{"compound": "Mo(CH3C(CH2)(CH3)N)((CH3)3CN)Cl2 adsorbed on Mo(110) precovered with 6.8 N per nm²", "system": "in-plane cell area 1.75 nm²", "method": "rev-vdW-DF2", "remark": "the surface itself rearranges; the layer rearranges into a higher form than its reference, and a lower one may exist", "largest C-N bond length inside the adsorbate [Å]": 1.54, "largest Mo-Cl bond length inside the adsorbate [Å]": 2.61}
{"compound": "indium gallium zinc oxide (ZnInGaO4)", "space_group": "R3m", "system": "Nb-for-Zn substitution, ordered cell, defect charge +3", "method": "r2SCAN", "off-center displacement of Nb [Å]": 0.02}
{"compound": "NH2 adsorbed on Ru(0001) precovered with 1.3 dmpd per nm²", "system": "1.59 nm² cell, dmpd: 2,4-dimethylpentadienyl", "method": "rev-vdW-DF2", "net adsorbate charge (Bader partitioning of the electron density) [e]": -0.36, "adsorption-induced work function change [eV]": -0.18, "highest adsorbate normal-mode frequency (harmonic approximation) [cm-1]": 3405}
{"compound": "N on O's site in amorphous Ga-Zn oxide (Ga:Zn = 1:2)", "system": "at an O site originally bonded to Ga at 1.85 Å, Zn at 1.97 Å, Zn at 2.02 Å, Zn at 2.12 Å", "method": "DD-PBE0", "remark": "a learned potential made the glass; not checked against measurements, and a related check on crystals missed; one site in one model", "reaction energy for filling the oxygen vacancy with ½N2 (charge state 0 → -1, Fermi level at the CBM, negative if favorable) [eV]": -0.14, "reaction energy for filling the oxygen vacancy with ½N2 (charge state +2 → -1, Fermi level at the CBM, negative if favorable) [eV]": -1.82}